First-principles data

rhombohedral germanium(II) telluride, Al interstitial defect (Al_{i}), optimal growth conditions for doping, Al at -1.22 eV on a chemical-potential scale where the pure element is 0 / r²SCAN+rVV10 with HSE06 band edges (remark: a lower state may be missing; not checked against measurements) / E_f(q = +3, EF = E_VBM): 2.07 eV / E_f(q = +2, EF = E_VBM): 2.46 eV / E_f(q = +1, EF = E_VBM): 2.39 eV / E_f(q = 0, EF = E_VBM): 2.78 eV